Computed values

The band of the Si-O stretch of OH bonded to Si (mixed with the motion of the slab's own bonds; the 2nd highest in wavenumber of 3 such; 2 modes per cell) at the reacting site after the step O-H* + HfCl4 → O-HfCl3* + HCl on OH-terminated amorphous SiO$_{2}$ (4.1 OH nm⁻²) (A$_{cell}$ = 1.5 nm²) was studied in DFT-PBEsol (remark: such values missed their lab check in r2SCAN+rVV10; one small patch, and a learned potential made the glass; the product may have lower forms), where its intensity-weighted mean harmonic frequency equals 958 cm-1.